First-principles data

compound, symmetry, case, theory, remark, CBM depth below vacuum [eV], measured
AlP, -, "(110) film, about 10 Å thick", PBE, -, 4.73, -
(100) Mg3Zn2HgO6 surface, "C2, No. 5", film thickness 4.9 Å, PBE, -, 4.34, -
(100) SnSi2Ge3 surface, "I-4m2, No. 119", 6.1-Å-thick slab passivated with hydrogen, PBE, -, 3.44, -
Ba2CaB2O6, C2/m, "(100) surface, 12.6 Å film", PBEsol, -, 0.93, -
(100) tetragonal InTe surface, -, film thickness 12.9 Å, WC, -, 4.65, -
TaVO5, P21/m, "(010) surface, 9.4 Å film", PBE, -, 5.24, -
(110) SiO2 surface, "C2221, No. 20", film thickness 4.3 Å, PBE+D3(BJ), -, 2.72, SiO2 (phase not stated): electron affinity 0.9 eV
3R-MoSe2, "R3m, No. 160", "two-dimensional (2D) nanosheet, thickness of 2 layers", optB86b-vdW, doubtful, 4.08, -